DFT results

Crystal & Space group & Functional & O adsorption energy (RPBE) [eV] \\
\hline
Cs1 N35 Si14 Ta14(0001) surface & P3, No. 143 & RPBE & -0.53 \\